Q: What does GAM give for Ir1 Rh3 (Pm-3m) (+1.5% uniaxial strain along [001])?
A: The near-Fermi-level density of states (DOS, window half-width ≈ 0.2 eV) is 1.497 states/eV per atom, the ⟨vF⟩ is 4.364 10⁵ m/s, the energy relative to the unstrained structure is 2.696 meV atom⁻¹ and the σ_uniaxial (tensile > 0) is 4.433 GPa.

Task: estimate the DFT (PBEsol) result for Pd3 Pt5 (R-3m).
Answer: electrical resistivity at 300 K 9.7 micro-ohm cm